We ran r²SCAN on Th4N2Sb2SO in C222 (with the lattice vectors of Th4N2Bi2SO) and found that its median photon energy of the optical transitions is 3.138 eV.
We ran rev-vdW-DF2 on orthorhombic antimony selenide and found that its median photon energy of the optical transitions is 2.343 eV.
We ran v2-sregTM on 4H-ZnS in P63mc (+0.5% biaxial strain in the (11-20) plane) and found that its median photon energy of the optical transitions is 6.329 eV.
When CaZrO3 (calcium zirconate) in P4/mbm is calculated with mBJ, the median photon energy of the optical transitions is 9.054 eV.
When CuNbO3 in P21/c (+2% biaxial strain in the (001) plane, other dimensions held) is calculated with r²SCAN, the median photon energy of the optical transitions is 3.411 eV, the energy relative to the unstrained structure is 10.31 meV atom⁻¹ and the average in-plane stress (tensile positive) is 7.429 GPa.
We ran r2SCAN+rVV10 on Ti2Pt2S3Se5 in Pm and found that its median photon energy of the optical transitions is 2.138 eV.
We ran G0W0+BSE on Ba2BiTaO6 in R-3 (at 2 GPa) and found that its median photon energy of the optical transitions is 6.246 eV.
When Ga2AlN2P in Imm2 (-0.5% equibiaxial strain in (010)) is calculated with PBEsol, the median photon energy of the optical transitions is 5.570 eV, the energy relative to the unstrained structure is 0.637 meV atom⁻¹ and the average in-plane stress (tensile positive) is -1.418 GPa.
When Cu2HfSSe2 in C2/m is calculated with r²SCAN, the median photon energy of the optical transitions is 4.145 eV.
When SbTeBr in P3m1 is calculated with HSE06+BSE, the median photon energy of the optical transitions is 3.116 eV.
We ran mBJ on Ca2AlTaO6 in Fm-3m (with the lattice vectors of Sr2AlTaO6) and found that its median photon energy of the optical transitions is 9.676 eV.
When SiCl4 (silicon tetrachloride) in C2/c is calculated with r2SCAN+D3(BJ), the median photon energy of the optical transitions is 11.13 eV.
When RbLiGeF6 in P312 (+1% equibiaxial strain in (11-20)) is calculated with HSE06+BSE, the median photon energy of the optical transitions is 13.93 eV.
We ran G0W0+BSE on GaBr2 (gallium dibromide) in C2/m (under 3 GPa) and found that its median photon energy of the optical transitions is 7.461 eV.
When CsKTeF6 in P312 is calculated with BEEF-vdW, the median photon energy of the optical transitions is 8.132 eV.
We ran PBEsol on Sr8SnPbO12 in R-3 and found that its median photon energy of the optical transitions is 7.907 eV.
When P4Se2S3 in C2/c (with the lattice vectors of As4Se2S3) is calculated with r2SCAN-L, the median photon energy of the optical transitions is 4.266 eV.
When CaWS4 in I4_1/a is calculated with PBEsol, the median photon energy of the optical transitions is 3.528 eV.
We ran MS0 on HfO3 in Cmcm (-0.5% biaxial strain in the (010) plane) and found that its median photon energy of the optical transitions is 10.08 eV.
We ran rev-vdW-DF2 on SiNH6F in R3m and found that its median photon energy of the optical transitions is 9.860 eV.
We ran PBEsol on MgZnBiSbN4 in Pc (+1% equibiaxial strain in (001)) and found that its median photon energy of the optical transitions is 4.117 eV, its energy relative to the unstrained structure is 0.626 meV atom⁻¹ and its average in-plane stress (tensile positive) is 0.775 GPa.
When BaZnGeS4 in P2_1/m is calculated with PBEsol, the median photon energy of the optical transitions is 5.808 eV.
When BiSeI (bismuth selenoiodide) in P2_1/m is calculated with MVS, the median photon energy of the optical transitions is 4.669 eV.
When AgAlGeS4 in C2 is calculated with PBEsol (remark: doubtful: it relaxed to a cell whose proportions differ from the given one's by over 8%), the median photon energy of the optical transitions is 5.419 eV and the energy relative to the ordered I-4 structure is 41.55 meV atom⁻¹.